First-principles data

Q: What does DFT (r2SCAN) give for Ba2RuRhSn2 (space group P-4m2, No. 115)?
A: The mean atomic volume is 29.1 Å^3/atom.